{"compound": "OsCoSb4", "space_group": "P2/m, no. 10", "system": "(110)-oriented surface, film thickness 5.6 Å", "method": "PET-OMat-S (machine-learned potential)", "surface energy [J/m²]": 0.5}
{"compound": "BiSbSe3", "space_group": "Pnma, no. 62", "system": "(100)-oriented surface, film thickness 11.6 Å", "method": "PW91", "remark": "doubtful: it includes the strain energy of another functional's geometry", "surface energy [J/m²]": 0.0}